Computed values

Q: What does HSE06 hybrid DFT give for CsRbInBr5 (Pmmm) (remark: doubtful: the cell and its end members may not have kept one structure)?
A: The energy relative to the composition-weighted average of Cs2InBr5 and Rb2InBr5 in their P4/mmm forms is 0.110 meV per atom.